Computed values

r²SCAN on HSE06 geometries run on monoclinic hafnium(IV) oxide (P2_1/c), nearest-neighbor Sr_Hf–F_O pair, charge 0, spin 1/2, on the O site with 3 Hf at a mean 2.08 Å, about C1 symmetry, nucleus: Sr with 1 F at 2.30 Å and 6 O at 2.31 to 2.47 Å, part of the defect, 2.37 Å from the atom with the most spin (remark: this charge is never the stable one; the isotropic part lacks core polarization) finished: isotropic HFC of ⁸⁷Sr = -22.9 MHz, ⁸⁷Sr anisotropic hyperfine coupling b (A∥ = a + 2b) = -5.89 MHz
hybrid DFT (HSE06) run on HfZrO4 (Pc), Sr on Hf's site next to W on Hf's site, polar orthorhombic phase, Hf and Zr in alternate (001) planes, charge -2, spin 1, about C1 symmetry, nucleus: Sr with 8 O at 2.26 to 3.02 Å, part of the defect, 3.71 Å from the atom with the most spin (remark: the isotropic part lacks core polarization) finished: isotropic HFC of ⁸⁷Sr = -0.23 MHz, ⁸⁷Sr anisotropic hyperfine coupling b (A∥ = a + 2b) = -0.14 MHz
DD-PBE0 on HSE06 geometries run on tetragonal SrTiO3 (I4/mcm), Ag on Ti's site, charge -1, spin 1, about C1 symmetry, nucleus: Sr with 12 O at 2.60 to 2.98 Å, 3.37 Å from the atom with the most spin, mean of 4 alike (remark: some of the distortion may be the host's own; the isotropic part lacks core polarization) finished: isotropic HFC of ⁸⁷Sr = 0.55 MHz, ⁸⁷Sr anisotropic hyperfine coupling b (A∥ = a + 2b) = -0.02 MHz
r²SCAN on HSE06 geometries run on A-lanthanum sesquioxide, nearest-neighbor Sr_La–Al_La pair, charge 0, spin 1/2, about C1 symmetry, nucleus: Sr with 6 O at 2.39 to 2.81 Å, part of the defect, 5.46 Å from the atom with the most spin (remark: a lower, rearranged state exists; the isotropic part lacks core polarization) finished: isotropic HFC of ⁸⁷Sr = 0.42 MHz, ⁸⁷Sr anisotropic hyperfine coupling b (A∥ = a + 2b) = -0.07 MHz